When Rb2YOsO6 (space group Fm-3m) is calculated with r2SCAN meta-GGA, the net moment is 0.00 μB/atom.
When Ta$_4$InGeC$_2$ (space group #187) is calculated with r2SCAN meta-GGA, the states at the Fermi level per eV per atom of its element (Ta 5d) is 0.51, the states at the Fermi level per eV per atom of its element (In 5s) is 0.041, the states at the Fermi level per eV per atom of its element (In 5p) is 0.16, the states at the Fermi level per eV per atom of its element (Ge 4s) is 0.032, the states at the Fermi level per eV per atom of its element (Ge 4p) is 0.35 and the states at the Fermi level per eV per atom of its element (C 2p) is 0.092.
When lithium tetramolybdate (space group #2) is calculated with r2SCAN meta-GGA, the electron mass (along b) is 2.1 m_e and the electron mass (at 6° from a) is 11 m_e.
We ran r2SCAN+rVV10 on TiTaTe$_4$ (space group #164) and found that its energy of formation is -0.61 eV/atom.